Computed values

Crystal	Space group	System	Method	Remark	Result
amorphous Ga-Zn-O with Ga:Zn = 1:1	-	O atom (neighbours Ga at 1.87 Å (which has 4 O), Ga at 1.90 Å (5 O), Zn at 1.96 Å (4 O)), sample 2, generated by quenching, no defect introduced	LAK ΔSCF on r2SCAN geometries	not checked against measurements; a learned potential made the glass	O 1s core-level binding energy shift relative to the O average in the defect-free film -0.48 eV
diamond cubic Si	Fd-3m	Pt–N defect pair (PtSi–NSi), charge 0, spin 1/2, about C1 symmetry, nucleus: Si with 4 Si at 2.35 to 2.37 Å, 3.83 Å from the atom with the most spin	PBEsol on HSE06 geometries	this charge is never the stable one	integrated spin magnetization in the atom's Voronoi volume 0.040 electrons
Zr(NMe2)4 adsorbed on amorphous HfO2 with 6.7 OH per nm²	-	undissociated, 0.84 molecules/nm²	ωB97M-V//r2SCAN+rVV10	not checked against measurements; one small patch, and a learned potential made the glass; at best metastable, as a reacted form is lower in r2SCAN+rVV10; a bond of the surface opens	adsorption energy (negative if bound) -2.25 eV
rock-salt MgO	-	(111) film at -1% biaxial strain, space group R-3m, pseudocubic axes a ≤ b ≤ c	DFT-LDA	the same calculation in PBEsol on the r2SCAN+rVV10 structure missed its lab check	optical relative permittivity parallel to a 3.09; b-axis optical permittivity 3.09; c-axis electronic dielectric constant 3.09
wurtzite GaN co-doped with Zn (8.33% of cation sites) and Ti (8.33% of cation sites)	-	unstressed, disorder represented by a single Ga40Zn4Ti4N48 quasirandom cell	r2SCAN+rVV10	-	(Z*11 + Z*22)/2 of N, mean, with axis 3 along c -2.68 e; mean Z*zz of N (z ∥ c) -2.87 e
gas-phase dissociative ionization e⁻ + YEtCl2 → YEtCl⁺ (rearranged) + Cl + 2 e⁻	-	-	ωB97M-V//ωB97X-D3(BJ)	not checked against measurements	Eth (thermochemical, 0 K) 11.26 eV
a-Al2O3 with a surface OH coverage of 7.2 per nm²	-	reaction [C4H10O3Si]H* + MoO2Cl2 → [C4H10O3Si]MoO2Cl* + HCl at a full inhibitor layer of butyltrihydroxysilane (bound by Si(nBu)(OH)3 + OH* → SiC4H11O3* + H2O; 3.6 per nm²), supercell area of 1.11 nm²	r2SCAN+rVV10	not checked against measurements; one patch of a glass that a learned potential made; the slab has a lower form	overall reaction energy, separated reactants to separated products -0.24 eV
SiH2OC(CF3)(CHC(CF3)(O))* → hfac* + SiH2* on Ir(211)	-	hfac: hexafluoroacetylacetonate	harmonic transition-state theory on r2SCAN+rVV10//rev-vdW-DF2	the same calculation in rev-vdW-DF2 missed its lab check on barriers	log₁₀(k_−1/s⁻¹), reverse step, per site with θ = 1 for each reacting adsorbate, T = 300 °C 1.9
GaAs (F-43m) with Be on 6.25% of the Ga sites (1.4×10²¹ cm⁻³)	-	periodic array of neutral dopants, at the undoped r2SCAN lattice, no spin-orbit coupling	r²SCAN	not checked against measurements	number of mobile holes per impurity atom 1
single adsorbed Ru atom at a B step on Ru(0001) with a triangular microfacet and an ordered Ge in every third edge site	-	-	GGA-PBEsol	the same calculation in r2SCAN+rVV10 missed its lab check on metal adatoms; the adatom is metastable, as it's lower once it enters or rearranges the surface; functionals disagree on its spin; the added element's arrangement is assumed	step-foot adsorption energy, E_ads = E(slab+atom) − E(slab) − E(atom) -6.762 eV
removal of one iodine atom from an isolated CH2ClI molecule to leave CH2Cl	-	-	r2SCAN-D4//ωB97X-D3(BJ)	not checked against measurements	BDE at 0 K 1.93 eV
ZrO2	P42/nmc	interstitial Li atom (Li_{i}), chemical potentials referenced to the elemental phases	rev-vdW-DF2 with HSE06 band edges	a lower state may be missing; not checked against measurements	ΔHf (EF = E_VBM + Eg/2) -0.82 eV; preferred defect charge q with the electron chemical potential at mid-gap 1 e